We ran r²SCAN+rVV10 on OsIn2Ga in P4_2/mnm, no. 136 and found that its bulk modulus B is 119 GPa.

When Ni6Ag3Cd2In13 in P3m1 is calculated with DFT (r2SCAN), the bulk modulus B is 86 GPa.

When HfS2 in Fd-3m, no. 227 is calculated with r²SCAN+D4, the bulk modulus B is 49 GPa. Experimentally, HfS2 (P-3m1) has a bulk modulus of 31.9 GPa.

We ran r²SCAN+rVV10 on NaPrTe2 in Fd-3m, no. 227 and found that its bulk modulus B is 33 GPa.

We ran DFT (r2SCAN) on Gd12Ga6Al10Hf3O48 in R-3, no. 148 and found that its bulk modulus B is 160 GPa.

We ran r²SCAN+rVV10 on K2BaHgTe2 in P-3m1, no. 164 and found that its bulk modulus B is 22 GPa.

When CsLi2BaPt2 in P4/nmm, no. 129 is calculated with r²SCAN+rVV10, the bulk modulus B is 28 GPa.

When Ni2ZnGe in Fm-3m, no. 225 is calculated with DFT (r2SCAN), the bulk modulus B is 177 GPa.